We ran DFT-PBEsol on the band of the antisymmetric B-Cl stretch of Cl bonded to B (mixed with the skeletal bend at B bonded to two Cl and O; one mode per cell) at the reacting site after the step O-SiMe3* + BCl3 → O-BCl2* + SiMe3Cl (earlier: SiMe3(NMe2) binds at O-H and loses NMe2 as HNMe2) on α-cristobalite SiO2(101) with 4.9 single silanols per nm² (1.6 nm² cell) (remark: the product may have lower forms) and found that its mean length of the stretching bonds is 1.752 Å. We ran rev-vdW-DF2 on the band of the antisymmetric Si-C stretch of CH3 bonded to Si (mixed with the rock of CH3 bonded to Si; 2 modes per cell) at the reacting site after the step Si-H* + SiMe3(NMe2) → Si-SiMe3* + HNMe2 on H-terminated Si(110) (one H per surface Si atom) (1.3 nm² cell) (remark: the product may have lower forms) and found that its mean length of the stretching bonds is 1.886 Å. When the band of the Si-O stretch of O bonded to three Hf and Si (mixed with the Hf-O stretch of O bonded to Hf and Si; one mode per cell) at the reacting site after the step O-H* + Si(nPr)Cl3 → O-Si(nPr)Cl2* + HCl on hydroxylated m-HfO2(-111) with 2.3 terminal and 2.3 bridging OH groups per nm² (1.3 nm² cell) is calculated with DFT-PBEsol (remark: the product may have lower forms), the mean length of the stretching bonds is 1.798 Å.